DFT results

thortveitite-type Sc2Ge2O7 by HSE06 hybrid DFT -> calculated Eg (direct) 6.37 eV